Within PBE+D3(BJ), Cd3Br5Cl (space group Cm) is found to have an average nearest-neighbor distance around Cl (CN = 3) of 2.682 Å and an average nearest-neighbor distance around Br (CN = 3) of 2.789 Å.